At the GGA-PBEsol level, a free-standing 2D crystal of manganese thiophosphate (remark: not the ground state) shows an electron affinity of 5.27 eV.
At the HSEsol level, a free-standing 2D crystal of germanium(II) selenide (under an in-plane biaxial strain of +1.5%) shows an electron affinity of 3.41 eV.
At the r²SCAN level, a free-standing 2D crystal of PtSSe5Sn2 (under an in-plane biaxial strain of +3%) (remark: doubtful) shows an electron affinity of 4.83 eV.
According to HSE06@PBE, a free-standing 2D crystal of gallium monotelluride (under an in-plane biaxial strain of +1.5%) has an electron affinity of 3.72 eV.
At the GGA-PBE level, a sheet of MoSe2 (-1% biaxial strain in its plane) shows an electron affinity of 3.71 eV.
According to GGA-PBEsol, a free-standing 2D crystal of Al2GaIn3Se4Te2 (uniaxial strain ε_xx = +1.5%, x ∥ shortest lattice vector) has an electron affinity of 4.13 eV.
According to HSE06@PBE, a sheet of MoSSe (remark: doubtful) has an electron affinity of 3.90 eV.
According to MS2, a free-standing 2D crystal of PtSSe (under an in-plane biaxial strain of -0.8%) (remark: doubtful) has an electron affinity of 3.99 eV.
According to GGA-PBEsol, a free-standing 2D crystal of BiInSb2Te6 (remark: doubtful) has an electron affinity of 4.63 eV.
At the optB88-vdW level, a free-standing 2D crystal of BrGe2P (under an in-plane biaxial strain of +2%) shows an electron affinity of 4.66 eV.
According to vdW-DF-cx, a free-standing 2D crystal of BiSbTe3 (remark: doubtful) has an electron affinity of 4.26 eV.
At the HSE level, a free-standing 2D crystal of stannous iodide shows an electron affinity of 3.79 eV.